First-principles data

PBEsol + defect scattering theory predicts that a vacancy on the Al sublattice paired with N in an interstitial position in hexagonal Al$_3$Y (P6$_3$/mmc) (in a hole beside the vacant site) (remark: not checked against measurements) has an orientationally averaged specific residual resistivity (dilute limit) of 61.3 μΩ cm per at.%. DFT-LDA gives the tetragonal (P42/nmc) phase of HfO$_2$ doped with Sc on 12.5% of cation sites, with 3.12% of the O sites vacant for charge compensation (clamped to the polar phase's (001) plane at +2% biaxial strain, in its own lowest orientation, one quasi-random Hf28Sc4O62 cell) (remark: the same calculation in r2SCAN+rVV10 missed its lab check; the tetragonal cell is distorted, and is tetragonal only on average) a total energy relative to the ferroelectric orthorhombic (Pca2_1) film of 16.9 meV per formula unit. r2SCAN+rVV10 gives the band of the O-H stretch of weakly hydrogen-bonded OH bonded to Si (mixed with the O-H stretch of hydrogen-bonded OH bonded to Si; one mode per cell) at the reacting site before the step O-H* + O-Si(nPr)Cl2* → (O)2Si(nPr)Cl* + HCl (earlier: Si(nPr)Cl3 binds at O-H and loses Cl as HCl) on amorphous SiO$_2$ surface with 4.1 OH groups per nm² (1.5 nm² cell) (remark: one small patch, and a learned potential made the glass) a mean length of the bonds involved in the stretch of 0.965 angstrom, a Cartesian spring constant between the bonded atoms along the internuclear axis of 47.3 eV/Å² and a hydrogen-to-chlorine distance in the hydrogen bond of 2.32 angstrom. RPBE//rev-vdW-DF2 predicts that SiH$_2$Cl$_2$ adsorbed on Ru/Si-terminated CsCl-type RuSi(110) precovered with 14.4 Si per nm² (0.97 nm² cell) (remark: the same calculation in rev-vdW-DF2 missed its lab check on clean surfaces) has a chemisorption or physisorption energy (negative if bound) of 0.19 eV. HSE06-D3(BJ)//r2SCAN+rVV10 predicts that the reaction CaH* + F* + SiH4(g) → CaH2* + SiH3F(g) at a top Ca atom (originally bonded to 7 F) on CaF$_2$(111) facet (1.52 nm² cell) (remark: not checked against measurements) has a reaction energy for uptake of the ligand of 1.33 eV. r2SCAN+rVV10 gives an isolated (10-10)-oriented La$_2$O$_3$ film with 4 cation layers, taken from the hexagonal P-3m1 structure (indexed on a 3.9 × 3.9 × 6.1 Å cell, 2×1 cell, with 5 H2O taken up on each face per 48 Å² cell) (remark: the same calculation in HSE06 missed its lab check; sensitive to the arrangement of H; the k-mesh can miss a band edge) an ionisation energy from the bulk band edge (mean of both faces) of 5.51 eV. HISS gives Se on As's site next to a vacancy of As in zinc-blende GaAs (F-43m) (net spin 1 μB at charge -1 and 0 μB at charge -2, in a metastable form at charge -1) (remark: one charge is never the lowest (negative U); the same atoms are lower as another defect; it has rearranged away from the named sites; such barriers missed their lab check, and real ones can be far lower) a classical e⁻ capture barrier (CCD curve crossing, q$_{initial}$ = -1) of 0.33 eV and a Marcus barrier for electron capture in charge state -1 of 0.77 eV. HSE06 at r2SCAN's lattice gives P on Te's site next to P on Te's site in zinc-blende CdTe (F-43m) (charge +2, C1 symmetry, local vibrational mode: the 3rd highest of 7 found about its light atoms, shared by the defect's P and P) a harmonic frequency calculated in the 64-atom host supercell with one k-point of 321 cm⁻¹.